Calculated properties

Formula, Space group, Case, Functional, Remark, Result
gaseous ZnMe(OH), -, name: hydroxo(methyl)zinc, binary-encounter-Bethe (BEB) theory on G0W0 levels//ωB97X-D3(BJ), not checked against measurements, "electron-impact ionization rate coefficient (Maxwellian electrons, kT = 2 eV) 1.4e-16 m³/s; electron-impact ionization rate coefficient (Maxwellian electrons, kT = 3 eV) 1.3e-15 m³/s; electron-impact ionization rate coefficient (Maxwellian electrons, kT = 5 eV) 9.2e-15 m³/s; electron-impact ionization rate coefficient (Maxwellian electrons, kT = 10 eV) 5.1e-14 m³/s"
ZnO, -, "K replacing Zn, charge -1", DFT (r2SCAN), -, displacement of K from the lattice site 0.11 Å
hydrolytic cleavage of the silicon–oxygen bond of the SiO2 model compound Si(OSiH3)(OH)2-OSiH3 by H2O in an aqueous medium, -, "2 further explicit waters, in pure water, an alternative to the lowest path found, associative path", DLPNO-CCSD(T)/CBS//B3LYP-D4 plus ωB97M-V/SMD solvation, this method missed its lab check, Gibbs energy barrier at 25 °C (largest rise from the reactants or any minimum reached first) 107.5 kJ/mol
zinc-blende SiGe, -, "defect pair of B replacing Si and the F interstitial, an ordered alloy, charge -1, spin 1/2, about C3v symmetry, nucleus: Si with 4 Ge at 2.36 to 2.40 Å, 2.36 Å from the atom with the most spin, mean of 3 alike", hybrid DFT (HSE06), this charge is never the stable one; probably depends on the cell's size, net spin on the atom (in its Voronoi cell) 0.042 electrons; net s spin on the atom (in its PAW sphere) 0.008 electrons; net p spin on the atom (in its PAW sphere) 0.005 electrons; net d spin on the atom (in its PAW sphere) 0.003 electrons
Si-O scission by HF2⁻(aq) in Si(C2H5)(CH3)2-OSiH3 (silylated oxide/low-k cluster model), -, "3 further explicit waters, etchant at 1 mol/L, associative path", ωB97M-V/C-PCM//B3LYP-D4, this method missed its lab check; the change with temperature is unreliable, "log10 of the Eyring rate per bond in s⁻¹ (80 °C, 1 mol/L of etchant) -2.5"
amorphous In-Ga-O with In:Ga = 1:5, -, "O atom (bonded to 3 In and 1 Ga; to 2 In and 1 Ga without the defect; 2.82 Å from the defect) at interstitial H (charge -1; as a hydroxyl; nearest metals Ga at 2.2 Å, In at 2.6 Å, Ga at 2.8 Å, Ga at 2.8 Å and Ga at 3.1 Å)", DFT (r2SCAN), "such values missed their lab check; a learned potential made the glass; metals trap two of the electrons, and in HSE06 such forms are almost never as stable as charge +1; includes a lasting rearrangement of the glass; the sign means little, as η is near 1", quadrupole coupling C_Q of ¹⁷O -2.64 MHz; field-gradient asymmetry η 0.95
aqueous cleavage of the Si-Sb bond of Si(OH)3-SbH2 (a cluster model of antimony-doped silicon) by HF, -, "3 further explicit waters, etchant at 1 mol/L, an alternative to the lowest path found, associative path", PBE0-D3(BJ)/SMD//B3LYP-D4, this method missed its lab check, Gibbs energy barrier at 25 °C (largest rise from the reactants or any minimum reached first) 54.1 kJ/mol
reaction of [Sb(OH)3] with C10H16N2O8 in water to give [Sb(C10H13N2O8)] and 3 H2O, -, "ligand, in any protonation state: ethylenediaminetetraacetate", ωB97M-V/SMD//B3LYP-D4 with no outer waters, "not checked against measurements, and ωB97M-V/SMD's mean absolute error on binding constants is 9.3 log units", log10 of the equilibrium constant at 25 °C 12.9; standard Gibbs energy of reaction at 25 °C -73.6 kJ/mol
third saddle point along the reaction path for Si–O bond rupture by H3PO4 in water-solvated Si(OH)3-OSiH3 (cluster model for SiO2), -, "1 further explicit water, etchant at 1 mol/L, associative path; at this point: Si-O breaks", ωB97M-V/SMD//B3LYP-D4, -, Si-O Wiberg bond order (bond to the leaving group) 0.16; intrinsic atomic orbital charge on the central Si 1.91 e; intrinsic atomic orbital charge on the leaving O -0.87 e
W(110) with half a monolayer of O adsorbed at three-fold hollows in a (2×1) pattern, -, "surface W atom (bonded to 2 H, O and 10 W; 1.2 Å below the adsorbate-free surface's top heavy atom) beside the adsorbed product of the step H2 → H* + H* (H2 dissociates at a bond to H), coverage 0.88 per nm²", r2SCAN+rVV10, the product may have lower forms, shortest bond length W-H 1.85 Å; longest bond length W-H 2.07 Å; bond length W-O 2.08 Å; shortest bond length W-W 2.67 Å; longest bond length W-W 3.23 Å
orthorhombic (Pca2_1) Hf0.5Zr0.5O2(001) ferroelectric capacitor with O-terminated IrO2(100) electrodes at zero bias, -, "8 cation planes thick, ordered alloy, rutile IrO2 strained to fit the film, abrupt single-domain model, polarization counted from cubic fluorite, with 1 O removed for each outermost cation at its top interface, polarized toward the top interface", LDA on r2SCAN+rVV10 geometries, not checked against measurements; some inner layers became tetragonal or distorted; an electrode reconstructed; the reference film became distorted at an interface, shift of the top interface's electron barrier from the stoichiometric interface's -0.07 eV
"hydroxylated monoclinic HfO2(-111), with 2.3 terminal OH and 2.3 bridging OH per nm²", -, "C atom (bonded to 2 H, and to O and Hf of the surface) of intact adsorbed CH2, coverage 0.76 per nm²", HSE06 ΔSCF on r2SCAN+rVV10 geometries, "not checked against measurements; at best metastable, as a reacted form is lower; a bond of the surface opens", core-level C 1s binding-energy shift (relative to C bonded to 4 H in gaseous CH4) -1.50 eV
cubic Y2O3, Ia-3, "Co on Y's site, charge -2, spin 1, on the Y site with 6 O at a mean 2.28 Å, about C1 symmetry", PBEsol on HSE06 geometries, -, net spin on all the Co atoms 1.97 electrons; net spin on all the O atoms 0.10 electrons; net spin on all the Y atoms -0.07 electrons
"hydroxylated α-Al2O3(1-102), with 4.1 terminal OH and 4.1 bridging OH per nm², after adsorbing 4.9 HF per nm²", -, "removal of one surface atom as AlF3(g), 1.22 nm² cell", HSE06//r2SCAN+rVV10, not checked against measurements; an upper bound; the starting surface has a lower form, "removal energy (at the easiest site found, with any ligands taken from the surface) 4.39 eV"
hexagonal TaN, P-62m, "(10-11) cleavage, ε-phase structure, cut between atomic planes 0.53 Å apart, with N outermost on both sides", RPBE on rescaled r2SCAN geometries, not checked against measurements; may be of another magnetic state, "relaxed work of separation (both faces together, in the 1×1 cell) 4.15 J/m²; rigid work of separation (both faces together, unrelaxed) 4.82 J/m²; peak traction (in rigid separation, estimated at r2SCAN's peak opening) 42.9 GPa"
beta-Ga2O3, -, "defect pair of Ca replacing Ga and a vacant Ga site, on the Ga site with 4 O neighbours at a mean 1.84 Å and the Ga site with 6 O neighbours at a mean 2.00 Å, net spin 0 μB at charge -2 and 1 μB at charge -3, in a metastable form at charge -2", DD-r2SCAN + one-dimensional multiphonon theory with HSE06 coupling, "one charge is never the lowest (negative U); may be a broken-symmetry spin state; the pair isn't bound at some charges; an unsure charge correction; the carrier's state changes on the way, so the curve is extrapolated; from an extrapolated curve; such values missed their lab check badly, and real capture can be far faster", direct multiphonon capture cross-section at 300 K (electron capture at charge -2) 3.7e-23 cm²
amorphous In-Ga-Zn-O (In:Ga:Zn = 10:1:1), -, "O atom (neighbours In at 2.16 Å (which has 5 O), In at 2.18 Å (5 O), Zn at 2.22 Å (5 O), In at 2.29 Å (6 O); 2.15 Å from the defect) at an O vacancy (charge +2; the missing O was bonded to 2 In and 1 Zn; nearest metals Zn at 1.7 Å, In at 2.5 Å, In at 2.6 Å, In at 3.4 Å and In at 3.5 Å), 1 eV broadening, energy scale calibrated to ZnO's measured peak", r2SCAN with half a core hole, not checked against measurements; a learned potential made the glass, peak cross-section of the O K-edge absorption (1st of 2 peaks) 1.29 Mb; peak cross-section of the O K-edge absorption (2nd of 2 peaks) 0.75 Mb
c-In2O3, -, "defect pair of Mo replacing In and Si replacing In, charge +2, spin 1, on the In site with 6 O at a mean 2.19 Å and the In site with 6 O at a mean 2.19 Å, about C1 symmetry, nucleus: In with 6 O at 2.16 to 2.33 Å, 3.41 Å from the atom with the most spin", hybrid DFT (HSE06), the isotropic part lacks core polarization, principal ¹¹⁵In hyperfine value (smallest in size) 79.0 MHz; principal ¹¹⁵In hyperfine value (middle in size) 79.4 MHz; principal ¹¹⁵In hyperfine value (largest in size) 83.1 MHz
"thermal ALD of Ir on Ir(211) from Ir(MeCp)(chd), then O2, then H2", -, "doses: 10 Pa for 2 s then 100 Pa for 10 s then 100 Pa for 10 s, with 5 s purges, chd: 1,3-cyclohexadiene", a mean-field microkinetic model on optB88-vdW//rev-vdW-DF2 (worse than guessing on published processes), "this model missed its lab check; every site acts as a step edge in the model; the precursor already loosens a ligand as it lands; the model has no sink for the precursor's carbon, so any that stays limits growth; unlimited, CVD-like growth from an endless supply of gas, with solid C favoured", net Ir growth per cycle (100 °C) 1.3 atoms/nm²; net Ir growth per cycle (200 °C) 130 atoms/nm²
amorphous In-Ga-Zn oxide (In:Ga:Zn = 2:3:1), -, "O atom (bonded to 3 In at 2.05 to 2.13 Å), defect-free, quenched sample 5", LAK on r2SCAN geometries, such values missed their lab check; a learned potential made the glass, quadrupole coupling C_Q of ¹⁷O 4.68 MHz
amorphous In-Ga-Zn oxide (In:Ga:Zn = 5:1:3), -, "O atom (bonded to 4 In; 3.51 Å from the defect) at an O vacancy holding one H (charge +1; as H on metal; the missing O was bonded to 4 In; nearest metals In at 2.0 Å, In at 2.0 Å, In at 2.3 Å, In at 3.6 Å and In at 3.6 Å)", HSE06 on r2SCAN geometries, such values missed their lab check; a learned potential made the glass, quadrupole coupling C_Q of ¹⁷O 4.35 MHz
HfSiO4-on-silicon system with (001) substrate orientation, -, O atom (bonded to 2 Si at 1.67 to 1.68 Å with an angle of 139°; 1.7 Å from the defect's centre; at the interface) at a Si dangling bond (backed by two Si and one O) (charge 0; spin moment 1 μB; 0.7 Å into the Si from the interface) in a stack, HSE06 ΔSCF, atoms' shifts narrowly missed their lab check; one small model of the interface; the mean of any spin-split line, core-level O 1s binding-energy shift (relative to the same atom without the defect) -0.08 eV
zinc-blende GaAs, F-43m, "Au on Ga's site, charge 0, spin 1, about C3v symmetry, nucleus: Au with 4 As at 2.47 to 2.53 Å, part of the defect and with the most spin", r2SCAN on HSE06 geometries, "transition-metal guests' couplings missed their lab check; the ground state is unsure; sensitive to the k-mesh; the orbital term is left out, and may be large", isotropic ¹⁹⁷Au hyperfine coupling a -36.5 MHz; axial ¹⁹⁷Au hyperfine coupling b (A∥ = a + 2b) -5.51 MHz
4H-SiC, -, "Ni replacing Si, 4H polytype, hexagonal (h) Si site, charge -2, 2 unpaired electrons, no free-carrier scattering, 1e20 defects/cm³, averaged over directions", HSE06 (partly with r2SCAN force constants) + T-matrix and Boltzmann transport, "the same calculation in r2SCAN missed its lab check on dopants that give free carriers; the defect's scattering is probably a little low; leaves out scattering by the defect's spin or reorientation; from a small supercell, whose images affect the defect strongly", lattice thermal conductivity at 200 K 298 W/(m K); lattice thermal conductivity at 400 K 134 W/(m K); lattice thermal conductivity at 600 K 92.2 W/(m K)